Simulation summary

- K2SiAs2 (Ibam, no. 72): r2SCAN meta-GGA energy of formation -0.59 eV/atom
- Ti3Co4Zn (R-3m): r2SCAN meta-GGA energy of formation -0.36 eV/atom
- Cs2VCl6 (cesium vanadium chloride) (Fm-3m, no. 225): r2SCAN meta-GGA energy of formation -1.91 eV/atom
- strontium metavanadate (SrV2O6) (Pnma, no. 62): r2SCAN meta-GGA energy of formation -2.82 eV/atom
- Sr4Nb2O9 (strontium niobium oxide) (P21/c, no. 14): HSE06 hybrid DFT energy of formation -2.99 eV/atom
- half-Heusler SnPdTi: r²SCAN+rVV10 energy of formation -0.64 eV/atom
- Ca2ZrO4 (calcium zirconium oxide) (C2/m, no. 12): r2SCAN meta-GGA energy of formation -3.34 eV/atom
- intermetallic Mg3Rh4Cd (R-3m, no. 166): r2SCAN meta-GGA energy of formation -0.38 eV/atom
- intermetallic Y2Ni2Hg (Cmmm, no. 65): r2SCAN meta-GGA energy of formation -0.49 eV/atom
- Ag2KAsO4 (I-42m, no. 121): r2SCAN meta-GGA energy of formation -1.14 eV/atom
- intermetallic ThRh2In2 (Cmc21, no. 36): rev-vdW-DF2 energy of formation -0.61 eV/atom
- K3Bi2B3O9 (P21/c, no. 14): r²SCANh energy of formation -2.05 eV/atom
- TaIBr4 (Pmmn): HSEsol energy of formation -0.89 eV/atom
- intermetallic Pd4Pt5 (I4/mmm, no. 139): r²SCAN+rVV10 energy of formation -0.02 eV/atom
- Co4InAs3 (cobalt indium arsenide) (P-6m2, no. 187): r²SCAN+rVV10 energy of formation -0.07 eV/atom
- Y2MoO6 (C2/c): r²SCAN+U energy of formation -3.18 eV/atom